DFT results

According to r²SCAN, a Ga atom (bonded to 4 O at 1.82 to 1.94 Å) in amorphous Ga<sub>2</sub>O<sub>3</sub> (melt-quench model no. 7, without defects) (remark: such values missed their lab check; a learned potential made the glass) has a ⁷¹Ga quadrupole coupling C_Q (eQV_zz/h) of 15.6 MHz and a quadrupolar asymmetry of 0.24.
According to HSE06 on r²SCAN geometries, a Ga atom (bonded to 4 O; 3.78 Å from the defect) at an O vacancy holding one H (charge -1; as H on metal; the missing O was bonded to 1 In, 1 Ga and 1 Zn; nearest metals Ga at 1.6 Å, In at 1.9 Å, Zn at 1.9 Å, Ga at 3.2 Å and In at 3.5 Å) in InGaZnO<sub>4</sub> (amorphous, quench rate = 3 K/ps) (remark: such values missed their lab check; a learned potential made the glass; metals trap two of the electrons, and in HSE06 such forms are almost never as stable as charge +1; includes a lasting rearrangement of the glass) has a ⁷¹Ga quadrupole coupling C_Q (eQV_zz/h) of 25.3 MHz.
According to r²SCAN, a Ga atom (bonded to 5 O; 3.56 Å from the defect) at interstitial H (charge +1; as a hydroxyl; nearest metals Ga at 2.3 Å, Ga at 2.4 Å, In at 2.8 Å, Ga at 3.0 Å and Ga at 3.0 Å) in amorphous In-Ga-O with In:Ga = 1:2 (remark: such values missed their lab check; a learned potential made the glass; the sign means little, as η is near 1) has a ⁷¹Ga quadrupole coupling C_Q (eQV_zz/h) of -9.3 MHz and a quadrupolar asymmetry of 0.99.
At the HSE06 on r²SCAN geometries level, a Ga atom (bonded to 4 O; 1.89 Å from the defect) at an O vacancy (charge +2; the missing O was bonded to 3 Ga; nearest metals Ga at 1.9 Å, Ga at 1.9 Å, Ga at 2.1 Å, Ga at 3.2 Å and Zn at 3.5 Å) in amorphous Ga-Zn-O with Ga:Zn = 2:1 (remark: such values missed their lab check; a learned potential made the glass; includes a lasting rearrangement of the glass) shows a ⁷¹Ga quadrupole coupling C_Q (eQV_zz/h) of 12.8 MHz.